Computed values

Crystal	Space group	Theory	Shear modulus [GPa]	Young's modulus [GPa]
ordered Mg0.5Cd0.5GeN2	Pc	r2SCAN+rVV10	83	214
SrCu9Al4	I4/mcm	r²SCAN	40	106
CoNi6Ge	Fm-3m	r²SCAN	93	243
Li3Ru2IrAl6	P-3m1	r²SCAN	66	172
VWC2	P6_3/mmc	r²SCAN	213	529
KAl3O5	P2_12_12_1	r²SCAN	47	123
ScHf3Pt4Sn4	P-43m	r²SCAN	59	155
Ba8Bi4Sc3GaO24	Pm-3m	r²SCAN	88	218
Ca2ZnGa	Fm-3m	r²SCAN	27	66
NaCu6O8	Fm-3m	r²SCAN	44	121
NiRh2Bi6	Pnnm	r²SCAN	37	96
CaCu3Al2	Cmmm	r²SCAN	55	139
Zn3InAl5Se12	C2	r2SCAN+rVV10	26	65
NaLi2SF	P6_3/mmc	r2SCAN+rVV10	29	70
Ni3In4	C2/m	r²SCAN	34	90
TlBa2RhNb2O9	P-3m1	r²SCAN	102	258
NaNi2AlO6	Cc	r2SCAN+U+rVV10	47	118
Ba3Sc4O9	R-3	r2SCAN+rVV10	69	177
Cu6ZnO8	Fm-3m	r²SCAN	36	99
spinel MnRh2O4	-	r2SCAN+U	51	139
Al4GeO8	F-43m	r²SCAN	103	257
Te3S2O15	P-1	r2SCAN+D4	34	82
SnMo2F8	P-1	r²SCAN	13	30
Cr2WO6	Pbcn	r2SCAN+U	120	305